formula  system  theory  remark  result
V_N near the Si3N4/Si(001) interface  0.1 Å on the Si side of interface 1, site bonded to 3 Si atoms  r²SCAN  one site in one model; the same calculation in HSE06 missed its lab check  U_eff (q = 0) 0.46 eV
interstitial oxygen in amorphous InGaZnO4 quenched at 3 K/ps  site forming a peroxide in charge state 0, one O bonded to Ga (1.98 Å) and In (2.13 Å), the other to Zn (2.01 Å) and In (2.23 Å)  r²SCAN  a learned potential made the glass; not checked against measurements, and a related check on crystals missed; a single hole may be bound too weakly; one site in one model  U_eff 0.05 eV
V_O near the interfaces of SiO2 on polar-terminated GaN  interface 1 between GaN (Ga face, (0001)) and amorphous SiO2, 1.2 Å into the SiO2, mixed site with 1 Ga and 1 Si neighbours  r²SCAN  one site in one model; the same calculation in HSE06 missed its lab check  U_eff (q = +1) -0.52 eV
O vacancy close to the o-Hf0.5Zr0.5O2(100)/a-SiO2 heterointerface  interface 1 + 3.0 Å into o-Hf0.5Zr0.5O2, 2 hafnium + 2 zirconium neighbours  r²SCAN  one site in one model; the same calculation in HSE06 missed its lab check  U_eff (q = 0) 0.83 eV; U_eff (q = -1) 0.08 eV